Calculations on CaHOF (space group R3m) (+1.6% biaxial strain in the (0001) plane) with r²SCAN+D4 (remark: without LO-TO splitting) yield a highest optical phonon frequency at Γ of 3653 cm-1.

With PET-OMAD-S (machine-learned potential), we obtain for LiAgAl$_{2}$Se$_{4}$ (space group I$\bar{4}$2m) (remark: without LO-TO splitting) a highest optical phonon frequency at Γ of 403 cm-1.